Simulation summary

* 3C-SiC (space group F-43m), under uniaxial strain of +1.5% in the [110] direction, other dimensions fixed: WC (remark: doubtful: the result may have an error that comes from the set-up or the analysis) mean electron effective mass 0.30 m_e; vs measured: unstrained SiC (3C, F-43m): electron mass = 0.32 m_e (conductivity)
* AlIn3Sc2N6 (space group Fmmm), ordering with Fmmm symmetry, 67% of pairs unlike: r2SCAN mean electron effective mass 0.16 m_e
* gamma-Si3N4 (space group Fd-3m), -1.6% biaxial strain in the (110) plane: r2SCAN+D3(BJ) mean electron effective mass 0.39 m_e; vs measured: Si3N4 (amorphous): electron mass = 0.5 m_e (film, approximate value)
* Ge4SSe3 (space group Pmm2): r2SCAN+rVV10 mean electron effective mass 0.24 m_e
* ZrHfO4 (space group P-4m2): GLLB-SC mean electron effective mass 1.13 m_e
* TiZrO4 (space group P2_1/m), under an applied pressure of 15 GPa: PBE mean electron effective mass 1.81 m_e
* HfSiN2O (space group P21): PBE+U (remark: doubtful) mean electron effective mass 2.89 m_e
* ZnCdBr4 (space group P2/m): PBE mean electron effective mass 0.26 m_e
* TiZr2HfO8 (space group I-4), uniaxially strained by +2% along [001]: revTPSS mean electron effective mass 2.84 m_e
* PtZrS4 (space group P2/m): PBE+D3(BJ) mean electron effective mass 0.44 m_e
* Y2GaN3 (space group P3m1): PBE mean electron effective mass 0.23 m_e
* Ga4AlN5 (space group I-4m2): MS2 mean electron effective mass 0.17 m_e
* GeSn2N4 (space group Pm): PBEsol mean electron effective mass 0.14 m_e
* Al2PAs (space group Cm): PBE (remark: doubtful) mean electron effective mass 0.31 m_e
* ZnHgSSe (space group P3m1), at 1 GPa: GLLB-SC mean electron effective mass 0.08 m_e
* GaB2N2P (space group P3m1): r2SCAN mean electron effective mass 0.41 m_e
* Ti2Pb4Sb2O13 (space group Imm2), (100) biaxial strain, ε = +0.75%: PBE mean electron effective mass 0.32 m_e
* Sn2MgO3, sheet, uniaxial ε = +1% along the shortest lattice translation: PBE mean electron effective mass 0.89 m_e
* TiZrMg2O6 (space group Fm-3m): vdW-DF mean electron effective mass 0.29 m_e
* Sn4S7Se (space group P3m1): PBEsol+D3(BJ) mean electron effective mass 0.33 m_e
* Ti2HfPb3O9 (space group P-3m1): PBEsol mean electron effective mass 0.66 m_e
* TiHfI8 (space group C2): PBE+D3(BJ) (remark: doubtful) mean electron effective mass 3.71 m_e
* SnSiC2 (space group R3m): optB88-vdW mean electron effective mass 0.32 m_e
* Mo2S3Te (space group P3m1), (0001) biaxial strain, ε = -3%: GLLB-SC mean electron effective mass 0.55 m_e